Simulation summary

Calculations on K<sub>2</sub>CoF<sub>2</sub>Br<sub>2</sub> (#12) (+2% biaxial strain in the (001) plane) with DFT-r2SCAN (remark: without LO-TO splitting) yield a top optical phonon of 468 cm-1. Calculations on CaCu<sub>4</sub>P<sub>2</sub> (#166) with DFT-r2SCAN (remark: without LO-TO splitting) yield a top optical phonon of 290 cm-1. Calculations on MgHgSi<sub>2</sub>As<sub>4</sub> (#82) with DFT-r2SCAN (remark: without LO-TO splitting) yield a top optical phonon of 388 cm-1. Calculations on MgSn<sub>4</sub>Se<sub>5</sub> (#166) (-0.5% biaxial strain in the (0001) plane) with DFT-PBEsol (remark: without LO-TO splitting) yield a top optical phonon of 229 cm-1. Calculations on Al<sub>5</sub>AsSb<sub>4</sub> (#160) with DFT-PBEsol (remark: without LO-TO splitting) yield a top optical phonon of 353 cm-1. Calculations on chalcopyrite MgGeAs<sub>2</sub> (at 4.5 GPa) with DFT-HSE06 (remark: without LO-TO splitting) yield a top optical phonon of 323 cm-1. Calculations on Na2In2OSe3 (C2) (on the lattice of Na2Ga2OSe3) with r2SCAN+D4 (remark: without LO-TO splitting) yield a top optical phonon of 572 cm-1. With DFT-PBEsol, we obtain for Cs2NaLuF6 (Fm-3m) (remark: without LO-TO splitting) a top optical phonon of 476 cm-1. Calculations on CuZnIn (#216) with DFT-HSE06 (remark: without LO-TO splitting) yield a top optical phonon of 175 cm-1. With DFT-r2SCAN, we obtain for InCdSb (#186) (remark: without LO-TO splitting) a top optical phonon of 120 cm-1. Calculations on SrAuAs (#187) with DFT-HSE06 (remark: without LO-TO splitting) yield a top optical phonon of 162 cm-1. Calculations on Sc<sub>2</sub>Cd (#63) with DFT-r2SCAN (remark: without LO-TO splitting) yield a top optical phonon of 238 cm-1.